DFT results

| crystal | space group | case | functional | remark | result |
|---|---|---|---|---|---|
| B19 MoIr | Pmma | - | DFT (r2SCAN) | - | Drude plasma frequency 7.0 eV; root-mean-square Fermi velocity 0.65 ×10⁶ m/s; logarithmic average phonon frequency ω_log 20 meV; λ-weighted rms phonon frequency √⟨ω²⟩ 21 meV; electron-phonon coupling constant λ times mean square phonon energy 240 meV²; median phonon energy weighted by α²F(ω)/ω 21 meV |
| Ca3Ga3TaSi2O14 | P321 | - | DFT (r2SCAN) | signs depend on the cell's orientation | lattice contribution to the linear electro-optic coefficient r11 0.68 pm/V; lattice contribution to the linear electro-optic coefficient r41 -0.16 pm/V |
| C15 ZrZn2 | Fd-3m | - | DFT (PBEsol) | - | electronic mean free path λ at T = 300 K weighted by contribution to the current 6.9 nm; current spin polarization (majority spin positive) 41 % |
| Ga2Se2S | Cc | - | r²SCAN + SOC | - | Seebeck coefficient S (undoped, DOS scattering, 900 K) -883 uV/K |
| BaAl2Si2 | Pnma | hole-type charge carriers | r²SCAN + SOC | The undoped crystal's own electrons and holes change the coefficient by 10 μV/K or more up to 10²⁰ per cm³ at 300 K, up to 10²⁰ at 600 K and up to 10²¹ at 900 K, and the second set's often at heavier doping and lower temperature too. Those values, of which some even have their sign reversed, hang on the overlap, and on giving electrons and holes the same relaxation time. r2SCAN can close a real gap. HSE06 gives these bands no gap | thermopower S with 1e+18 carriers/cm³ at 900 K -13 uV/K; thermopower S with 1e+19 carriers/cm³ at 900 K -12 uV/K; thermopower S with 1e+20 carriers/cm³ at 900 K 5 uV/K; thermopower S with 1e+21 carriers/cm³ at 900 K 70 uV/K |
| RbCuCl3 | C2/c | - | r²SCAN+rVV10 | - | mean onsite force constant of the rubidium atoms 23 N/m; mean onsite force constant of the copper atoms 112 N/m; mean onsite force constant of the chlorine atoms 66 N/m |
| HgSnS | P21/m | holes | r²SCAN + SOC | The undoped crystal's own electrons and holes change the coefficient by 10 μV/K or more up to 10²⁰ per cm³ at 300 K, up to 10²⁰ at 600 K and up to 10²⁰ at 900 K, and the second set's often at heavier doping and lower temperature too. Those values hang on the overlap, and on giving electrons and holes the same relaxation time. r2SCAN can close a real gap. HSE06 gives these bands no gap | thermopower S with 1e+18 carriers/cm³ at 300 K 50 uV/K; thermopower S with 1e+19 carriers/cm³ at 300 K 53 uV/K; thermopower S with 1e+20 carriers/cm³ at 300 K 63 uV/K; thermopower S with 1e+21 carriers/cm³ at 300 K 19 uV/K |
| K2NiF4-type Ca2GeO4 | - | hole-type charge carriers | HSE06 + SOC | - | (S²σ/τ)_max at T = 300 K 14 ×10¹⁰ W/(m K² s); (S²σ/τ)_max at T = 600 K 31 ×10¹⁰ W/(m K² s); (S²σ/τ)_max at T = 900 K 44 ×10¹⁰ W/(m K² s) |
| Cu2O3 | Fdd2 | - | r²SCAN + SOC | The undoped crystal's own electrons and holes change the coefficient by 10 μV/K or more up to 10¹⁸ per cm³ at 300 K, up to 10²⁰ at 600 K and up to 10²¹ at 900 K, and the second set's often at heavier doping and lower temperature too. Those values, of which some even have their sign reversed, hang on the gap, and on giving electrons and holes the same relaxation time. r2SCAN usually makes a gap too narrow. HSE06 gives these bands a gap of 1.52 eV; The holes are so heavy that they may hop rather than move in bands, which the calculation assumes | thermopower S (undoped, T = 300 K) -547 uV/K; thermopower S (undoped, T = 600 K) -316 uV/K; thermopower S (undoped, T = 900 K) -237 uV/K |
| SrMg2F6 | P-31m | temp. 600 K | DFT (r2SCAN) | - | frequency ω at which the normalized cumulative κL reaches 50% 69 1/cm; frequency ω at which the normalized cumulative κL reaches 90% 228 1/cm |
| tetragonal beta-Bi2O3 | - | O 1s core level, reference: IrO2, in space group 136 | DFT (r2SCAN) | - | BE relative to the VBM 527.88 eV; core-level shift (CLS) -2.12 eV; initial-state component of the XPS chemical shift -2.93 eV; final-state contribution to the core-level shift 0.81 eV |
| Mg2Si | Fm-3m | n-type carriers | r²SCAN + SOC | The undoped crystal's own electrons and holes change the coefficient by 10 μV/K or more up to 10¹⁹ per cm³ at 600 K and up to 10¹⁹ at 900 K, and the second set's often at heavier doping and lower temperature too. Those values hang on the gap, and on giving electrons and holes the same relaxation time. r2SCAN usually makes a gap too narrow. HSE06 gives these bands a gap of 0.55 eV | thermopower S with 1e+18 carriers/cm³ at 600 K -211 uV/K; thermopower S with 1e+19 carriers/cm³ at 600 K -336 uV/K; thermopower S with 1e+20 carriers/cm³ at 600 K -176 uV/K; thermopower S with 1e+21 carriers/cm³ at 600 K -80 uV/K |